First-principles data

Crystal & Symmetry & System & Theory & Average outward displacement of the defect's nearest neighbors [angstrom] & Largest displacement of a host atom [angstrom] \\
\hline
WTiK$_{2}$N$_{4}$ & I$\bar{4}$, #82 & neutral missing titanium atom (v$_{Ti}$), 40-atom cell & DFT-r2SCAN & 0.207 & 0.519 \\